Computed values

tetragonal zircon bismuth vanadate (I4_1/amd, no. 141), +1.6% [100] uniaxial strain by DFT-r2SCAN → calculated min. direct gap 2.939 eV
InAuMg2 (P4/mmm, no. 123) by DFT-HSE06 → average DOS within approximately ±0.2 eV of the Fermi level 0.287 states/eV per atom, Fermi-surface average of vF 13.00 10⁵ m/s